formula & symmetry & functional & result \\
\hline
CsAuAsS3 & C2/m & r²SCAN+rVV10 & E_above_hull 13 meV per atom; cohesion energy 3.39 eV per atom; crystal density 4.92 g/cm^3; formation energy with SOC -0.565 eV per atom \\
Sc2TiRu3 & P4/mmm & r2SCAN meta-GGA & scandium 3d occupation number per atom 1.8; mean energy of the filled scandium 3d states measured from the Fermi level -1.84 eV; titanium 3d occupation number per atom 2.7; mean energy of the filled titanium 3d states measured from the Fermi level -2.11 eV; ruthenium 4d occupation number per atom 7.5; mean energy of the filled ruthenium 4d states measured from the Fermi level -1.93 eV \\
VZnSiO5 & P-1, triclinic & r²SCAN+U & zinc 3d occupation number per atom 9.9; occupied Zn 3d band centre relative to the VBM -5.38 eV; vanadium 3d occupation number per atom 2.9; occupied V 3d band centre relative to the VBM -3.45 eV; silicon 3p occupation number per atom 0.9; occupied Si 3p band centre relative to the VBM -5.46 eV \\
Zn6AgPt & P-6m2, hexagonal & r2SCAN meta-GGA & electric field gradient (EFG) Vzz at silver nuclei 0.58 ×10²¹ V/m²; electric field gradient asymmetry η at the silver nucleus 0.00 \\
CrP4 & C2/c & r2SCAN meta-GGA & Cr-3d N(EF) per eV per Cr atom 0.54; P-3p N(EF) per eV per P atom 0.078 \\
Rh3MnS4 & P-43m, cubic & r2SCAN meta-GGA & density of electronic states at εF 0.73 per eV per atom \\
SnGaYLa & Amm2, orthorhombic & r2SCAN meta-GGA & density of electronic states at εF 0.41 per eV per atom \\
ZnRh5Mo4 & P4/mmm, tetragonal & r2SCAN meta-GGA & ρ × λ (worst axis) 13.6 ×10⁻¹⁶ Ω m² \\
ZnGe2F6 & C2/c, monoclinic & HSE06 hybrid DFT & theoretical VBM–CBM gap 5.50 eV \\
ReTlNaF6 & P-31c, trigonal & r2SCAN meta-GGA & V/N 18.4 Å³ per atom \\
Al3Pt2Mg2 & C2/m, monoclinic & r2SCAN meta-GGA & single-crystal elastic constant C11 165 GPa; single-crystal elastic constant C12 58.9 GPa; single-crystal elastic constant C13 54.7 GPa; single-crystal elastic constant C22 208 GPa; single-crystal elastic constant C23 88.2 GPa; single-crystal elastic constant C33 209 GPa \\
YFe2P2 & I4/mmm & r2SCAN meta-GGA & intensity reflection coefficient at 450 nm 39 %; intensity reflection coefficient at 550 nm 44 %; intensity reflection coefficient at 633 nm 49 %; intensity reflection coefficient at 650 nm 50 % \\
C14H10BrNS & P-1, triclinic & r²SCAN+rVV10 & hole effective mass mh* at 18° to the [1−11] axis 1.6 m_0; effective hole mass along a direction 18 degrees from the crystallographic b axis 2.8 m_0; hole effective mass mh* at 27° to the [10−1] axis 11 m_0 \\
FrHS3 & P2_1, monoclinic & r²SCAN with spin–orbit coupling & r2SCAN gap with SOC 2.00 eV \\
BiInPd & Cmcm, orthorhombic & r²SCAN+rVV10 & Pd-4d N(EF) per eV per Pd atom 0.20; In-5s N(EF) per eV per In atom 0.061; In-5p N(EF) per eV per In atom 0.27; Bi-6s N(EF) per eV per Bi atom 0.025; Bi-6p N(EF) per eV per Bi atom 0.53 \\
NdSb & Fm-3m & r²SCAN+rVV10 & B0 62 GPa \\